Calculated properties

Sr-substituted wurtzite ZnO (16.7% cation-site substitution), stress-free, one quasi-random Zn40Sr8O48 cell, uniform polarization reversal through the layered hexagonal structure / HSE06 on r²SCAN+rVV10 geometries (remark: not checked against measurements) / polarization reversal barrier 147.9 meV per formula unit
HfO2 in the polar orthorhombic Pca2_1 phase, (001) film at -2% biaxial strain, uniform polarization reversal through the tetragonal structure / r²SCAN+rVV10 (remark: not checked against measurements) / polarization reversal barrier 90.6 meV per formula unit / c-axis spontaneous polarization, half the polarization change on switching 60.4 μC/cm2
polar orthorhombic ZrO2 containing Si on 3.12% of cation sites and uncompensated V_O on 1.56% of O sites, stress-free, one quasi-random Zr31SiO63 cell, lowest unconstrained path found for polarization reversal in 32 formula units / GGA-PBEsol (remark: not checked against measurements; may be too low; the saddle is unconfirmed; a path that begins at a vacancy wasn't tried) / polarization reversal barrier 55.2 meV per formula unit
Pca2_1 Hf0.5Zr0.5O2:(Y,Ge) with 6.25% Y and 3.12% Ge on the cation sublattice and 1.56% charge-compensating V_O on the O sublattice, stress-free, one quasi-random Zr15Hf14Y2GeO63 cell, uniform polarization reversal with the polar and spacer layers swapping roles / GGA-PBEsol (remark: not checked against measurements) / polarization reversal barrier 38.4 meV per formula unit / energy offset of the reversed-polarization state from the starting state, without dopant migration 20.8 meV per formula unit / c-axis spontaneous polarization, half the polarization change on switching 46.9 μC/cm2
polar o-HfO2 co-doped on the cation sublattice with Al (3.12%) and Ta (3.12%), stress-free, one quasi-random Hf30AlTaO64 cell, lowest unconstrained path found for polarization reversal in 32 formula units / HSE06 on r²SCAN+rVV10 geometries (remark: not checked against measurements) / polarization reversal barrier 54.9 meV per formula unit
wurtzite AlN with Sc on 25% of the cation sites, (0001) film at 0% biaxial strain, one quasi-random Al36Sc12N48 cell, lowest unconstrained path found for polarization reversal in 48 formula units / r²SCAN (remark: not checked against measurements) / polarization reversal barrier 74.4 meV per formula unit
ZrO2:Bi (Pca2₁, 18.8% cation-site substitution, 4.69% of O sites vacant for charge balance), stress-free, one quasi-random Zr26Bi6O61 cell, uniform polarization reversal with oxygen crossing the cation planes, through Pbcm / LDA (remark: not checked against measurements; a more distorted form of the stress-free polar phase is lower) / polarization reversal barrier 142.7 meV per formula unit / energy offset of the reversed-polarization state from the starting state, without dopant migration 41.0 meV per formula unit / c-axis spontaneous polarization, half the polarization change on switching 67.2 μC/cm2
polar orthorhombic ZrO2 (space group 29) with a cation-site Si fraction of 6.25%, (001) film at -2% biaxial strain, one quasi-random Zr30Si2O64 cell, lowest unconstrained path found for polarization reversal in 32 formula units / r²SCAN+rVV10 (remark: not checked against measurements; the path passes a structure below both polar states) / polarization reversal barrier 1.5 meV per formula unit
Yb-substituted wurtzite AlN (16.7% cation-site substitution), stress-free, one quasi-random Al40Yb8N48 cell, uniform polarization reversal through the layered hexagonal structure / HSE06 on r²SCAN+rVV10 geometries (remark: not checked against measurements) / polarization reversal barrier 213.3 meV per formula unit
La-substituted wurtzite GaN (8.33% cation-site substitution), (0001) film at -2% biaxial strain, one quasi-random Ga44La4N48 cell, uniform polarization reversal through the layered hexagonal structure / LDA (remark: not checked against measurements) / polarization reversal barrier 553.0 meV per formula unit / energy offset of the reversed-polarization state from the starting state, without dopant migration 0.9 meV per formula unit / c-axis spontaneous polarization, half the polarization change on switching 137.6 μC/cm2
polar orthorhombic (Pca21) HfO2 with Si on 3.12% of the cation sites and uncompensated vacancies on 3.12% of the O sites, stress-free, one quasi-random Hf31SiO62 cell, uniform polarization reversal with the polar and spacer layers swapping roles / HSE06 on r²SCAN+rVV10 geometries (remark: not checked against measurements) / polarization reversal barrier 63.1 meV per formula unit
wurtzite AlN alloyed with In at 8.33% of cation sites, with In filling contiguous (0001) planes in turn, stress-free, Al44In4N48 cell, lowest unconstrained path found for polarization reversal in 48 formula units / r²SCAN+rVV10 (remark: not checked against measurements) / polarization reversal barrier 96.7 meV per formula unit